First-principles data

[r²SCAN] Hf₃SnS₈ [No. 3]: calculated band gap = 0.52 eV
[PET-OMat-S+D3(BJ) (machine-learned potential)] CaFeOSe [No. 4] (remark: doubtful): shear modulus (Hill average) = 39.78 GPa, Young's modulus (Hill average) = 99.60 GPa, Poisson's ratio (Hill average) = 0.252, longitudinal speed of sound in a polycrystal = 5.242 km/s, transverse speed of sound in a polycrystal = 3.018 km/s, elastic Debye temperature = 379.7 K
[HISS] LiNbO₂ [No. 194], ε_biax = +2% in the (101̄0) plane, all other strains zero: lowest optical phonon at the zone centre (negative if imaginary) = 58.41 cm⁻¹
[r2SCAN+D4] KInO2 [P63/mmc]: calculated smallest direct gap = 2.972 eV
[PET-OMat-S (machine-learned potential)] Sr₃Ca₃Pt₃Ag₂Au [No. 5], ε_biax = +2.4% in the (100) plane, all other strains zero: energy relative to the unstrained cell = 9.599 meV/atom, mean in-plane stress, positive in tension = 2.248 GPa
[HSE06] TaSiC₂ [No. 186] (remark: doubtful: it includes the strain energy of another functional's geometry): energy of formation = 0.07 eV/atom
[HSEsol] CoIrPt₈ [No. 83]: net moment = 0.51 μB/atom
[optB88-vdW] Y₂PdAl₆ [No. 164] (remark: doubtful: it includes the strain energy of another functional's geometry): energy of formation = -0.60 eV/atom